Sr2SnGe2 (space group P2/m) was studied in DFT-LDA, where its V/N equals 26.3 Å³ per atom.